DFT results

According to HSE06 ΔSCF on r2SCAN+rVV10 geometries, the clean (001) face of ZrO₂ in the monoclinic phase (remark: its lab check passed, but had no case like this; the surface is metastable, as it has a lower form; its calibration, in a metal, may not carry over) has an interior Zr 3d5/2 BE (depth ≈ 5 Å, vs. E_vac, one-point calibration to experiment) of 187.28 eV.